First-principles data

barium copper scandium selenide BaCuScSe₃ [Cmcm, #63], Sc(2p) photoemission peak, reference: scandium, in space group 194 by r2SCAN -> E_B referred to the valence-band maximum (VBM) 400.19 eV, core-level shift 1.89 eV, initial-state shift 0.98 eV, final-state contribution to the core-level shift 0.92 eV
silver manganese tin sulfide AgMnSnS₄ [Imma, #74] by r2SCAN -> closest Mn–S contact distance 2.41 angstrom, closest Ag–S contact distance 2.47 angstrom, closest Sn–S contact distance 2.54 angstrom